Calculated properties

formula & symmetry & functional & result \\
\hline
Ag2S & Cmcm & DFT (r2SCAN) & electric field gradient V$_{zz}$ at S -1.47 ×10²¹ V/m²; quadrupole asymmetry parameter for sulfur 0.19; absolute value of the nuclear quadrupole coupling constant of sulfur 2.47 MHz; maximum sulfur nuclear quadrupole resonance (NQR) frequency 1.24 MHz \\
AuAgTeS$_{3}$ & P2$_{1}$/m, monoclinic & DFT (r2SCAN) & electric field gradient V$_{zz}$ at Ag -9.18 ×10²¹ V/m²; quadrupole asymmetry parameter for silver 0.40; electric field gradient V$_{zz}$ at Te -81.9 ×10²¹ V/m²; quadrupole asymmetry parameter for tellurium 0.35 \\
Cu$_{4}$Zr$_{3}$Si$_{4}$ & Immm, orthorhombic & DFT (r2SCAN) & electric field gradient V$_{zz}$ at Cu -1.90 ×10²¹ V/m²; quadrupole asymmetry parameter for copper 0.63; absolute value of the nuclear quadrupole coupling constant of copper 10.1 MHz; maximum copper nuclear quadrupole resonance (NQR) frequency 5.38 MHz \\
TaFrN$_{2}$ & I-42d, tetragonal & DFT (r2SCAN) & electric field gradient V$_{zz}$ at Fr 0.24 ×10²¹ V/m²; quadrupole asymmetry parameter for francium 0.00; electric field gradient V$_{zz}$ at Ta 0.146 ×10²¹ V/m²; quadrupole asymmetry parameter for tantalum 0.00; absolute value of the nuclear quadrupole coupling constant of tantalum 11.2 MHz; maximum tantalum nuclear quadrupole resonance (NQR) frequency 2.40 MHz \\
Mn$_{2}$Sc & Cmcm, orthorhombic & DFT (r2SCAN) & electric field gradient V$_{zz}$ at Sc -0.96 ×10²¹ V/m²; quadrupole asymmetry parameter for scandium 0.03; absolute value of the nuclear quadrupole coupling constant of scandium 5.09 MHz; maximum scandium nuclear quadrupole resonance (NQR) frequency 1.09 MHz \\
Bi$_{2}$LuO$_{4}$I & P4/mmm, tetragonal & DFT (r2SCAN) & electric field gradient V$_{zz}$ at I 15.9 ×10²¹ V/m²; quadrupole asymmetry parameter for iodine 0.00; absolute value of the nuclear quadrupole coupling constant of iodine 265 MHz; maximum iodine nuclear quadrupole resonance (NQR) frequency 79.5 MHz \\
AlSc$_{2}$Ge$_{2}$ & Immm, orthorhombic & DFT (r2SCAN) & electric field gradient V$_{zz}$ at Sc -1.25 ×10²¹ V/m²; quadrupole asymmetry parameter for scandium 0.07; absolute value of the nuclear quadrupole coupling constant of scandium 6.66 MHz; maximum scandium nuclear quadrupole resonance (NQR) frequency 1.43 MHz; electric field gradient V$_{zz}$ at Al -1.83 ×10²¹ V/m²; quadrupole asymmetry parameter for aluminum 0.86 \\
HfZr5In4 & P4/mmm & DFT (r2SCAN) & electric field gradient V$_{zz}$ at Hf -9.08 ×10²¹ V/m²; quadrupole asymmetry parameter for hafnium 0.00; absolute value of the nuclear quadrupole coupling constant of hafnium 740 MHz; maximum hafnium nuclear quadrupole resonance (NQR) frequency 159 MHz \\
CoCaCl$_{4}$ & Cmcm, orthorhombic & r²SCAN+U+rVV10 & electric field gradient V$_{zz}$ at Ca -1.79 ×10²¹ V/m²; quadrupole asymmetry parameter for calcium 0.75; absolute value of the nuclear quadrupole coupling constant of calcium 1.77 MHz; maximum calcium nuclear quadrupole resonance (NQR) frequency 0.357 MHz; electric field gradient V$_{zz}$ at Co 3.99 ×10²¹ V/m²; quadrupole asymmetry parameter for cobalt 0.32 \\
FO$_3$RbS & Pnma, no. 62 & DFT (r2SCAN) & electric field gradient V$_{zz}$ at Rb -2.61 ×10²¹ V/m²; quadrupole asymmetry parameter for rubidium 0.36; absolute value of the nuclear quadrupole coupling constant of rubidium 8.42 MHz; maximum rubidium nuclear quadrupole resonance (NQR) frequency 4.30 MHz; electric field gradient V$_{zz}$ at S 10.3 ×10²¹ V/m²; quadrupole asymmetry parameter for sulfur 0.05 \\
BaMnCO$_{3}$F$_{2}$ & P6$_{3}$/m, hexagonal & r²SCAN+U & electric field gradient V$_{zz}$ at Ba 1.76 ×10²¹ V/m²; quadrupole asymmetry parameter for barium 0.00; absolute value of the nuclear quadrupole coupling constant of barium 10.1 MHz; maximum barium nuclear quadrupole resonance (NQR) frequency 5.03 MHz; electric field gradient V$_{zz}$ at Mn -4.38 ×10²¹ V/m²; quadrupole asymmetry parameter for manganese 0.01 \\
Sn$_{2}$Zr$_{5}$Si$_{2}$ & Cmce, orthorhombic & DFT (r2SCAN) & electric field gradient V$_{zz}$ at Sn 15.9 ×10²¹ V/m²; quadrupole asymmetry parameter for tin 0.40; electric field gradient V$_{zz}$ at Si 2.45 ×10²¹ V/m²; quadrupole asymmetry parameter for silicon 0.21 \\
LiMnFeF6 & P321 & r²SCAN+U & electric field gradient V$_{zz}$ at Mn 1.10 ×10²¹ V/m²; quadrupole asymmetry parameter for manganese 0.25; absolute value of the nuclear quadrupole coupling constant of manganese 8.77 MHz; maximum manganese nuclear quadrupole resonance (NQR) frequency 2.60 MHz; electric field gradient V$_{zz}$ at Fe -1.18 ×10²¹ V/m²; quadrupole asymmetry parameter for iron 0.41 \\
In$_{3}$Rh$_{2}$NiZr$_{2}$Hf & Amm2, orthorhombic & DFT (r2SCAN) & electric field gradient V$_{zz}$ at Hf 14.8 ×10²¹ V/m²; quadrupole asymmetry parameter for hafnium 0.12; absolute value of the nuclear quadrupole coupling constant of hafnium 1203 MHz; maximum hafnium nuclear quadrupole resonance (NQR) frequency 257 MHz; electric field gradient V$_{zz}$ at Zr 4.54 ×10²¹ V/m²; quadrupole asymmetry parameter for zirconium 0.21 \\
RhMnYGe$_{2}$ & I-4m2, tetragonal & DFT (r2SCAN) & electric field gradient V$_{zz}$ at Y -1.44 ×10²¹ V/m²; quadrupole asymmetry parameter for yttrium 0.42; electric field gradient V$_{zz}$ at Mn -0.86 ×10²¹ V/m²; quadrupole asymmetry parameter for manganese 0.87; absolute value of the nuclear quadrupole coupling constant of manganese 6.89 MHz; maximum manganese nuclear quadrupole resonance (NQR) frequency 1.86 MHz \\
MnLa$_{4}$Si$_{3}$O$_{13}$ & P6$_{3}$, hexagonal & r²SCAN+U & electric field gradient V$_{zz}$ at Mn -3.45 ×10²¹ V/m²; quadrupole asymmetry parameter for manganese 0.00; absolute value of the nuclear quadrupole coupling constant of manganese 27.5 MHz; maximum manganese nuclear quadrupole resonance (NQR) frequency 8.26 MHz; electric field gradient V$_{zz}$ at Si 1.37 ×10²¹ V/m²; quadrupole asymmetry parameter for silicon 0.92 \\
NpRb$_{4}$F$_{10}$ & I4/m, tetragonal & r²SCAN+U & electric field gradient V$_{zz}$ at Rb 3.97 ×10²¹ V/m²; quadrupole asymmetry parameter for rubidium 0.93; absolute value of the nuclear quadrupole coupling constant of rubidium 12.8 MHz; maximum rubidium nuclear quadrupole resonance (NQR) frequency 7.27 MHz \\
Th$_{2}$YP$_{3}$ & Immm, orthorhombic & DFT (r2SCAN) & electric field gradient V$_{zz}$ at Y 1.20 ×10²¹ V/m²; quadrupole asymmetry parameter for yttrium 0.37; electric field gradient V$_{zz}$ at Th -1.49 ×10²¹ V/m²; quadrupole asymmetry parameter for thorium 0.61; absolute value of the nuclear quadrupole coupling constant of thorium 112 MHz; maximum thorium nuclear quadrupole resonance (NQR) frequency 31.6 MHz \\
K2SCl6 & Fm-3m & r²SCAN+rVV10 & electric field gradient V$_{zz}$ at K 0.00 ×10²¹ V/m²; electric field gradient V$_{zz}$ at S 0.00 ×10²¹ V/m²; electric field gradient V$_{zz}$ at Cl 23.9 ×10²¹ V/m²; quadrupole asymmetry parameter for chlorine 0.00; absolute value of the nuclear quadrupole coupling constant of chlorine 47.2 MHz; maximum chlorine nuclear quadrupole resonance (NQR) frequency 23.6 MHz \\
SnRb$_{2}$TeS$_{5}$ & Cmc2$_{1}$, orthorhombic & r²SCAN+rVV10 & electric field gradient V$_{zz}$ at Sn -13.4 ×10²¹ V/m²; quadrupole asymmetry parameter for tin 0.12; electric field gradient V$_{zz}$ at Te -30.1 ×10²¹ V/m²; quadrupole asymmetry parameter for tellurium 0.09 \\
CeLiNaSe$_{3}$ & P2$_{1}$/m, monoclinic & r²SCAN+rVV10 & electric field gradient V$_{zz}$ at Na 0.176 ×10²¹ V/m²; quadrupole asymmetry parameter for sodium 0.51; absolute value of the nuclear quadrupole coupling constant of sodium 0.443 MHz; maximum sodium nuclear quadrupole resonance (NQR) frequency 0.231 MHz; electric field gradient V$_{zz}$ at Li 0.041 ×10²¹ V/m²; quadrupole asymmetry parameter for lithium 0.02 \\
Zn$_{2}$AgZr$_{3}$ & P4/mmm, tetragonal & DFT (r2SCAN) & electric field gradient V$_{zz}$ at Ag -3.34 ×10²¹ V/m²; quadrupole asymmetry parameter for silver 0.00; electric field gradient V$_{zz}$ at Zn -0.73 ×10²¹ V/m²; quadrupole asymmetry parameter for zinc 0.00; absolute value of the nuclear quadrupole coupling constant of zinc 2.16 MHz; maximum zinc nuclear quadrupole resonance (NQR) frequency 0.648 MHz \\
Mg$_{5}$SrSb$_{4}$ & P-3m1, trigonal & r²SCAN+rVV10 & electric field gradient V$_{zz}$ at Sr -0.65 ×10²¹ V/m²; quadrupole asymmetry parameter for strontium 0.00; absolute value of the nuclear quadrupole coupling constant of strontium 4.82 MHz; maximum strontium nuclear quadrupole resonance (NQR) frequency 0.804 MHz \\
GaAgV$_{4}$C$_{2}$ & P-6m2, hexagonal & DFT (r2SCAN) & electric field gradient V$_{zz}$ at Ag -6.84 ×10²¹ V/m²; quadrupole asymmetry parameter for silver 0.00; electric field gradient V$_{zz}$ at Ga -13.2 ×10²¹ V/m²; quadrupole asymmetry parameter for gallium 0.00; absolute value of the nuclear quadrupole coupling constant of gallium 54.7 MHz; maximum gallium nuclear quadrupole resonance (NQR) frequency 27.3 MHz \\
GaAu$_{7}$ & Fm-3m, cubic & DFT (r2SCAN) & electric field gradient V$_{zz}$ at Ga 0.00 ×10²¹ V/m² \\
GaInCaF$_{6}$ & P312, trigonal & DFT (r2SCAN) & electric field gradient V$_{zz}$ at Ca 3.26 ×10²¹ V/m²; quadrupole asymmetry parameter for calcium 0.00; absolute value of the nuclear quadrupole coupling constant of calcium 3.21 MHz; maximum calcium nuclear quadrupole resonance (NQR) frequency 0.689 MHz; electric field gradient V$_{zz}$ at In -1.28 ×10²¹ V/m²; quadrupole asymmetry parameter for indium 0.00 \\
ZnRh$_{2}$Cr & P4/mmm, tetragonal & DFT (r2SCAN) & electric field gradient V$_{zz}$ at Cr -1.50 ×10²¹ V/m²; quadrupole asymmetry parameter for chromium 0.56; absolute value of the nuclear quadrupole coupling constant of chromium 5.42 MHz; maximum chromium nuclear quadrupole resonance (NQR) frequency 2.85 MHz; electric field gradient V$_{zz}$ at Rh -2.44 ×10²¹ V/m²; quadrupole asymmetry parameter for rhodium 0.52 \\
C$_{12}$H$_{12}$CdO$_{6}$ & C222$_{1}$, orthorhombic & r²SCAN+rVV10 & electric field gradient V$_{zz}$ at Cd 6.64 ×10²¹ V/m²; quadrupole asymmetry parameter for cadmium 0.36 \\
Li$_{7}$B$_{18}$Cl & Amm2, orthorhombic & DFT (r2SCAN) & electric field gradient V$_{zz}$ at Cl 2.71 ×10²¹ V/m²; quadrupole asymmetry parameter for chlorine 0.18; absolute value of the nuclear quadrupole coupling constant of chlorine 5.35 MHz; maximum chlorine nuclear quadrupole resonance (NQR) frequency 2.69 MHz \\
ZrCs$_{3}$F$_{7}$ & Cm, monoclinic & DFT (r2SCAN) & electric field gradient V$_{zz}$ at Zr 3.66 ×10²¹ V/m²; quadrupole asymmetry parameter for zirconium 0.43; absolute value of the nuclear quadrupole coupling constant of zirconium 15.6 MHz; maximum zirconium nuclear quadrupole resonance (NQR) frequency 4.52 MHz \\
Ac2Al3Si & Pmm2 & DFT (r2SCAN) & electric field gradient V$_{zz}$ at Si -1.14 ×10²¹ V/m²; quadrupole asymmetry parameter for silicon 0.83 \\
AuFeLa$_{2}$N & P4/mmm, tetragonal & DFT (r2SCAN) & electric field gradient V$_{zz}$ at La -20.5 ×10²¹ V/m²; quadrupole asymmetry parameter for lanthanum 0.30; absolute value of the nuclear quadrupole coupling constant of lanthanum 102 MHz; maximum lanthanum nuclear quadrupole resonance (NQR) frequency 21.7 MHz; electric field gradient V$_{zz}$ at Fe -6.81 ×10²¹ V/m²; quadrupole asymmetry parameter for iron 0.05 \\